DFT results

LaPb2Cl2F5 (I4/mmm) by r2SCAN+rVV10 -> magnetic moment per atom 0.0 μB/atom
Sn3In8Zn4MoSb16 (001) surface (P-4m2) by r2SCAN+rVV10 -> specific surface energy 0.9 J m-2
ilmenite-type magnesium metastannate (R-3), no spin by HSE06 -> calculated direct gap Eg^dir 4.82 eV, mass density 5.64 g/cc
NaIr2Si2 (P4/nmm) by r²SCAN -> calculated bandgap 0.0 eV
Sr3SnH2 (Cmcm) by r2SCAN+rVV10 -> modulus of rigidity (G) 21 GPa, elastic modulus 51 GPa
ZrGe2Si (Cmcm) by r²SCAN -> mass density 6.19 g/cc, energy above the lowest-energy combination of other phases 120 meV per atom, atomisation energy per atom 4.90 eV/atom, N(EF) 0.25 per eV per atom
SnGe3Se8O24 (20-1) surface (P-1) by r2SCAN+rVV10 -> specific surface energy 0.9 J m-2
W24N47Cl (01-1) surface (P1) by r²SCAN -> specific surface energy 1.3 J m-2